DFT results

crystal  case  method  remark  result
H-covered Si(001)-2×1  band of the wag of GeH2 bonded to two Si (mixed with the twist of GeH2 bonded to two Si; 2 modes per cell) at the reacting site before the step H* + H* → H2(g) (with one atom from each of two neighbouring top atoms that aren't dimerised (GeH-H and GeH-H); each site atom also has an outer H), 2.4 nm² cell  rev-vdW-DF2  -  mean harmonic wavenumber weighted by IR intensity 566 cm⁻¹
Q³ α-cristobalite SiO2(101) surface (4.9 SiOH nm⁻²)  band of the scissor of CH2 bonded to two C (mixed with the antisymmetric deformation of CH3 bonded to C; one mode per cell) at the reacting site after the step O-H* + Si(nPr)Cl3 → O-Si(nPr)Cl2* + HCl, 1.6 nm² cell  rev-vdW-DF2  such values missed their lab check in r2SCAN+rVV10; the product may have lower forms  ω_harm 1434 cm⁻¹